Computed values

Within DFT-PBEsol, 312 MAX phase Ti$_3$C$_2$Ge (-0.8% isotropic strain within the (0001) plane) is found to have an energy relative to the unstrained cell of 2.619 meV/atom and a mean in-plane stress, positive in tension of -3.438 GPa.
An atomically thin sheet of Mo3 S1 Se3 Te2 (ε$_{biax}$ = +1% in plane) was studied in Stillinger-Weber (force field), where its energy relative to the unstrained cell equals 2.401 meV/atom and its mean in-plane stress, positive in tension equals 1.146 N/m.